DFT results

oxygen vacancy near the a-HfO2/a-InGaZn4O7 interface, layer: amorphous InGaZn4O7, distance from interface 1: 6.7 Å, bonded atoms: 2 Ga + 1 Zn
functional: DFT-HSE06
remark: one site in one model; not converged with the cell's size; a lower structure may be missing; this method missed its lab check
effective correlation energy U (charge +1): -2.36 eV

amorphous HfO2 surface at a coverage of 6.7 OH per nm², F atom (bonded to Xe, and to Hf of the surface) of intact adsorbed XeF2, adsorbed at a surface density of 0.84 × 10¹⁴ per cm²
functional: r²SCAN ΔSCF on r²SCAN+rVV10 geometries
remark: not checked against measurements; one small patch, and a learned potential made the glass; at best metastable, as a reacted form is lower; less sure, as electrons probably drifted into a level that the hole pulls down
core-level F 1s binding-energy shift (relative to F bonded to Xe in gaseous XeF2): -1.09 eV
final-state (screening) part of the F 1s shift (relative to F bonded to Xe in gaseous XeF2): -1.83 eV